Computed values

* calcium titanium oxide (CaTiO3) [Imma], constrained to the SrTiO3 lattice: DFT-PBE (remark: doubtful) electron band mass 0.80 m0
* HfSn2GeO8 [Cmm2], +1.5% uniaxial strain along [100]: DFT (LDA) electron band mass 0.28 m0
* InNO4 [P3221], -1% [11-20] uniaxial strain: DFT-PBE electron band mass 0.33 m0
* calcium cadmium zinc oxide (CaCd2ZnO4) [Amm2]: PW91 electron band mass 0.16 m0
* 2H-AlP, biaxially strained by -3.6% in the (11-20) plane, cell otherwise fixed: DFT (LDA) electron band mass 0.31 m0
* cesium scandium chloride (CsScCl4) [P42/nmc], biaxial ε∥ = -1%, (001) plane: DFT-PBEsol (remark: doubtful) electron band mass 2.96 m0
* La5ScO9 [P3m1]: DFT-PBEsol electron band mass 1.66 m0
* AuNaC2N2 [R-3], under 2.5 GPa pressure: optB88-vdW electron band mass 0.15 m0